Crystal  Case  Theory  Remark  Portion of the band attributable to the stated motion [%]
amorphous SiO2 with 4.1 OH per nm²  band of the umbrella of CH3 bonded to C (mixed with the wag of CH2 bonded to C and N; 4 modes per cell) at the reacting site before the step O-H* + O-Hf(NEtMe)3* → (O)2Hf(NEtMe)2* + HNEtMe (earlier: Hf(NEtMe)4 binds at O-H and loses NEtMe as HNEtMe), 1.5 nm² cell  r²SCAN+rVV10  one small patch, and a learned potential made the glass  58
clean 2×1-reconstructed Si(001) surface  band of the Si-P stretch of PH2 bonded to Si (mixed with the skeletal bend at Si bonded to C, P and two Si; skeletal bend at CH bonded to three Si; one mode per cell) at the reacting site after the step PH3(g) → PH2* + H* (at the two atoms of one dimer (bare Si and bare C)), in-plane cell area of 2.4 nm²  r²SCAN+rVV10  the product may have lower forms; less sure, as it couples to atoms that were held  29